First-principles data

Formula	Symmetry	Case	Theory	net spin magnetic moment per cell [Bohr magnetons]	Largest atomic spin magnetic moment [Bohr magnetons]
monoclinic InBi2S4I	C2/m	As substituting for S (next to 1 Bi and 2 In), substituted fraction x = 1/24	r²SCAN	1	0.291